Computed values

| formula | space group | method | remark | magnetic moment per atom [μB per atom] |
|---|---|---|---|---|
| SrTaO2N | P-1 | HSE06 hybrid DFT | - | 0.00 |
| SbAsO₃ | I4₁md | DFT (PBE) | - | 0.00 |
| β-Li₃VO₄ | - | r2SCAN meta-GGA | - | 0.00 |
| Na₂SO₄ | I4̄2m | DFT (PBE) | - | 0.00 |
| SnCl2 | Fm-3m | r2SCAN+rVV10 | - | 0.00 |
| HgCd₂I₆ | I4̄2m | DFT (PBE) | - | 0.00 |
| LiBaPO₄ | P6₃ | DFT (PBE) | - | 0.00 |
| Li2TiS3 | C2/m | HSE06 hybrid DFT | - | 0.00 |
| PH2Cl | P21/c | r2SCAN+D4 | - | 0.00 |
| YIrSi | Pnma | r2SCAN meta-GGA | - | 0.00 |
| Gd₂MnFeO₆ | P2₁/c | r2SCAN+U+rVV10 | the magnetic order is undecided | 0.00 |
| BaPbF₆ | R3̄ | r2SCAN+rVV10 | - | 0.00 |
| Rb₂ThO₃ | C2/m | DFT (PBE) | - | 0.00 |
| FeTaO₄ | P2/c | DFT (PBE) | - | 0.00 |
| Sr₂CrO₃ | Immm | r2SCAN+U+rVV10 | - | 0.00 |
| CeB3 | P2/m | DFT (PBE) | - | 0.00 |
| BaNpO₃ | Pnma | r2SCAN meta-GGA | - | 0.00 |
| NpNi₄Zn | F4̄3m | r2SCAN meta-GGA | - | 0.00 |
| La₃TlAs | Cmcm | r2SCAN meta-GGA | - | 0.25 |
| BaCoO₃ | R3̄m | r2SCAN meta-GGA | - | 0.40 |
| AgInF₄ | C2/c | r2SCAN meta-GGA | - | 0.00 |
| Mn₂Cu₅Zn | P4/mmm | r2SCAN meta-GGA | - | 1.00 |
| Ta2W3C4 | P63/mmc | r2SCAN meta-GGA | - | 0.00 |
| Pb₃(PO₄)₂ | Cm | DFT (PBE) | - | 0.00 |
| Hf4In3 | P6/mmm | DFT (PBE) | - | 0.00 |
| GdPt2Si2 | P4/nmm | DFT (PBE) | - | 0.00 |
| Ba₃Er₄O₉ | R32 | r2SCAN meta-GGA | 4f moments left out | 0.00 |
| La₃Lu₅O₁₂ | Pm | r2SCAN meta-GGA | - | 0.00 |
| Mg2ScAlS5 | P-3m1 | r2SCAN meta-GGA | - | 0.00 |
| CoF₄ | C2/c | r2SCAN+U | - | 0.00 |
| IrTeBr | C2/m | optB86b-vdW | - | 0.00 |
| AgClF₄ | I4/mcm | r2SCAN meta-GGA | - | 0.00 |